Si substituting for Mo in amorphous Mo<sub>2</sub>C, site-averaged; r2SCAN meta-GGA (remark: not checked against measurements; a learned potential made the glass; sites were chosen for an easy hop of the host's atom); barrier to hop into a neighbouring Mo vacancy: 0.71 eV